DFT results

B2CNi2Y [I4/mmm], (100) face, t_film = 7.0 Å
functional: r2SCAN meta-GGA
mean nearest-neighbour (NN) spacing: 1.825 angstrom
distance between the top and bottom atomic planes of the slab: 5.470 angstrom
minimum atomic pair distance r_min: 1.453 angstrom

Mg4La2IrRh [Amm2], (010) surface, 4.1 Å film
functional: r2SCAN meta-GGA
mean nearest-neighbour (NN) spacing: 2.623 angstrom
distance between the top and bottom atomic planes of the slab: 2.763 angstrom
minimum atomic pair distance r_min: 2.601 angstrom